{"compound": "Ca2CoC2N2", "space_group": "No. 72", "system": "aluminum dopant on a cobalt site (Al(Co)), 1 in 4", "method": "PBEsol+DMFT", "largest lasting moment of a d shell in the paramagnet [μB]": 0.095, "largest instantaneous moment of a d shell [μB]": 1.290}
{"compound": "FeCu8", "space_group": "No. 139", "method": "PBEsol+DMFT", "remark": "not the ground state", "largest lasting moment of a d shell in the paramagnet [μB]": 2.415, "largest instantaneous moment of a d shell [μB]": 2.610}
{"compound": "Ba6Ru2N6O", "space_group": "R-3", "method": "PBEsol+DMFT", "largest lasting moment of a d shell in the paramagnet [μB]": 0.801, "largest instantaneous moment of a d shell [μB]": 1.699}
{"compound": "SrFeO2Cl", "space_group": "No. 12", "system": "(110) face, 10.8 Å film", "method": "PBEsol+DMFT", "remark": "not the ground state", "largest lasting moment of a d shell in the paramagnet [μB]": 4.708, "largest instantaneous moment of a d shell [μB]": 4.734}